Be8Al8RuSi7N24 (P1, no. 1)
functional: r2SCAN
elastic shear modulus: 149 GPa
E: 364 GPa

Ti6CO2 (P-31m), (2-1-12) surface
functional: r2SCAN
E_surf: 2.19 J m⁻²

Cs3(SeH)Se (P21/c, no. 14)
functional: r²SCAN+rVV10
D_calc: 3.97 g/cm3
ΔE vs. competing phases: 48 meV per atom
cohesive energy (E_coh): 2.74 eV atom⁻¹

L21 ScNi2Sn(110) slab
functional: the study of adsorption in BEEF-vdW (on RPBE's structures)
BEEF-vdW ensemble spread in ΔE_ads(CO): 0.20 eV

Dy3S2Cl5 (Pnma, no. 62), H at an interstitial site (H_i)
functional: the study of a defect (r²SCAN+rVV10, against HSE06's band edges)
mid-gap defect formation energy in the most favourable chemical-potential limit: 1.68 eV

scandium oxide Sc4O5 (I4/m, no. 87), (130) surface
functional: r2SCAN
remark: on (130), next to Sc
energy barrier for dissociating gaseous CH4 on the surface (r²SCAN): 0.776 eV
Ea(CH4* dissociation, r2SCAN): 0.98 eV
energy of the CH4 dissociation transition state with the r2SCAN functional: 0.78 eV
r2SCAN energy of CH4 fragments coadsorbed on neighboring sites: -1.11 eV

intermetallic YIrCu (Imma, no. 74)
functional: r²SCAN+rVV10
ΔEf: -0.59 eV atom⁻¹

α-MoSi2 (I4/mmm), (001) surface
functional: r2SCAN
work function φ: 4.58 eV
experiment: MoSi2 (I4/mmm): work function = 4.73 eV

Lu3Os2Ga9 (Immm), (011) surface
functional: r2SCAN
E_surf: 1.30 J m⁻²

intermetallic ScNiAl2 (Cmcm, no. 63)
functional: r2SCAN
magnetic moment: 0.00 Bohr magnetons per atom

mercuric tellurite (P-1, no. 2), neutral O vacancy (V_O), oxygen-rich environment
functional: r2SCAN
formation energy: 2.12 eV

intermetallic CrCu47Sn16 (Cm, no. 8)
functional: r2SCAN
atomic volume: 14.1 Å³/atom

InSbTe3 (R3m)
functional: vdW-DF3-opt2
magnetic moment: 0.00 Bohr magnetons per atom

barium tin sulfide BaSnS3 (Pnma, no. 62), neutral S vacancy (V_S)
functional: r²SCAN+rVV10
total magnetic moment difference (cell with one vacancy minus perfect cell): 0.00 μB

1T-zirconium disulphide (P-3m1, no. 164), As dopant on a S site (As_S)
functional: r²SCAN+rVV10, against HSE06's band edges
depth of the donor charge transition level from the CBM: 1.12 eV
acceptor energy level EA measured from the top of the valence band: 0.68 eV
min(ET − EV, EC − ET) for the deepest defect level: 0.68 eV

CsMo3Cl7 (P-31c)
functional: r²SCAN+rVV10
D_calc: 3.82 g/cm3
ΔE vs. competing phases: -6 meV per atom
cohesive energy (E_coh): 3.98 eV atom⁻¹